DFT results

compound	symmetry	system	functional	remark	result
Ti<sub>4</sub>AlSiC<sub>2</sub>	P-6m2, #187	-	GGA-PBEsol	-	elastic constant C33 305.3 GPa; elastic constant C44 134.3 GPa; Poisson's ratio (Hill average) 0.191; longitudinal speed of sound in a polycrystal 8.699 km/s; transverse speed of sound in a polycrystal 5.376 km/s; elastic Debye temperature 748.9 K
InAlS<sub>2</sub>	C2/m, #12	(110) surface, d<sub>slab</sub> = 5.1 Å	LDA	-	surface energy 0.3 J/m2
AgZnInSe<sub>3</sub>	Cm, #8	(010) surface, d<sub>slab</sub> = 8.3 Å	BEEF-vdW	-	electron affinity 4.6 eV
CoPt<sub>3</sub>	R-3m, #166	(11-20) surface, d<sub>slab</sub> = 5.4 Å	optB88-vdW	doubtful: it includes the strain energy of another functional's geometry	surface energy 2.3 J/m2